DFT results

- bare W(110), MoCl5 adsorbed on a full inhibitor layer of trimethoxy(phenyl)silane (bound by SiPh(OMe)3 → SiC9H13O3* + ½ H2; 1.3 per nm²), 1.48 nm² cell: r2SCAN+rVV10 shortest chlorine–tungsten distance, from the molecule to the surface 2.53 angstrom, Mo height of the precursor above the pristine layer's top heavy atom -1.3 angstrom, net Bader charge on the adsorbed molecule -1.57 e